Simulation summary

Crystal	Space group	System	Functional	Remark	Result
MgK2Rb2P2	R-3m	-	HSE06	-	computed E_g (direct) 1.289 eV
Pb3SnS3Se	R3m	-	TASK	doubtful	m_e* 0.20 m_0
KSbTe2	R3m	using the RbSbTe2 cell parameters	HSE06	-	computed E_g (direct) 1.648 eV
PtSiGe	I-4	-	LAK	-	density of states N(E) averaged over approximately E_F ± 0.4 eV 0.262 states/eV per atom
Sn4Cu2Ag	R-3m	-	rev-vdW-DF2	doubtful: it includes the strain energy of another functional's geometry	enthalpy of formation -0.01 eV per atom
Al6Ga2Rh	P-62m	-	WC	-	density of states N(E) averaged over approximately E_F ± 0.2 eV 0.272 states/eV per atom
NbTa5C3	P31m	-	HSE06	-	atomic volume 13.8 Å³/atom
carbon dioxide-III	-	at 8 GPa	OFR2	-	m_h* (harmonic average over directions) 2.052 m_0
La3Cu2Sn4	C2/m	-	HSEsol+SOC	-	density of states N(E) averaged over approximately E_F ± 0.2 eV 0.305 states/eV per atom
gallium orthotantalate	Cmmm	-	PBEsol	-	enthalpy of formation -2.47 eV per atom
ZnMgSe2	Aem2	-	PET-MAD-S 1.6 (machine-learned potential)	-	isotropic shear modulus μ (Hill approximation) 22.76 GPa; Young's modulus (Voigt–Reuss–Hill average) 59.84 GPa; frequency of the highest optical mode at Γ in the computed cell 310.2 1/cm; energy relative to the I-42d ordering -0.160 meV per atom; Poisson's ratio from the Hill-averaged bulk and shear moduli 0.314; longitudinal wave velocity of the polycrystalline aggregate 4.475 km s⁻¹
Al2NiAg2Ru3	P4/mmm	using the Ru3Ir2NiAl2 cell parameters	PBEsol+DMFT	-	largest screened d-shell local moment in the paramagnetic phase 0.573 Bohr magnetons; largest instantaneous d-shell magnetic moment 1.655 Bohr magnetons; effective mass enhancement 1.374
Al2GaSe3	C2/m	using the GaAl2Te3 cell parameters	r2SCAN+D3(BJ)	-	m_e* 0.34 m_0
CuFeSe3	R-3	-	HSEsol	-	largest on-site spin moment 3.099 Bohr magnetons
CaAlCl6	Fm-3m	-	LDA	-	enthalpy of formation -1.77 eV per atom
PdRhTi6	Pm-3	-	optB88-vdW	-	atomic volume 15.8 Å³/atom
AlCr3N2	P63/mmc	-	PBEsol+SOC	-	density of states N(E) averaged over approximately E_F ± 0.4 eV 0.878 states/eV per atom; largest on-site spin moment 2.265 Bohr magnetons; maximum absolute site-resolved orbital moment m_orb 0.030 Bohr magnetons
Ag2TaHf5	P-4m2	-	r²SCAN	-	density of states N(E) averaged over approximately E_F ± 0.2 eV 0.867 states/eV per atom
GaInFe2Mn4	Pmmm	-	PBEsol	-	longitudinal wave velocity of the polycrystalline aggregate 5.012 km s⁻¹; polycrystalline shear wave velocity 2.602 km s⁻¹; Debye temperature from elastic wave velocities 373.3 K
PtSnTi2S8	P2/m	+0.5% biaxial strain parallel to (001)	rev-vdW-DF2	-	density of states N(E) averaged over approximately E_F ± 0.4 eV 0.247 states/eV per atom; strain energy per atom 0.342 meV per atom; average in-plane stress (σ_xx + σ_yy)/2 (tensile > 0) 0.692 GPa
C14H12O8S4	P-1	+2% biaxial strain parallel to (001)	TPSSh	-	computed E_g (direct) 1.701 eV
CuPt4Ni3	P4/mmm	ε_[001] = +2%, uniaxial	LDA	-	strain energy per atom 2.387 meV per atom; axial stress under uniaxial loading (tensile positive) 3.198 GPa
ZnCu2GeTe4	Ama2	-	LDA	doubtful: it includes the strain energy of another functional's geometry	energy relative to the I-4 ordering 45.69 meV per atom
Sn2NiMgO6	R3	ferromagnetic order	PBEsol+U	-	largest on-site spin moment 1.761 Bohr magnetons